## clean Ru(0001), reaction Ru(EtCp)2 → C14H17Ru* + H* (by C-H scission; Ru(EtCp)2 = bis(ethylcyclopentadienyl)ruthenium) at a full inhibitor layer of 1,3-diisopropylimidazol-2-ylidene (bound by IiPr → C9H15N2* + ½ H2; 1.9 per nm²), less one molecule per cell,, simulation cell cross-section 1.57 nm²
r²SCAN+rVV10 results
partial charge of the reacting Ru atom at the transition state from Bader analysis: 0.07 e
partial charge of the reacting C atom at the transition state from Bader analysis: -0.32 e
partial charge of the reacting H atom at the transition state from Bader analysis: -0.02 e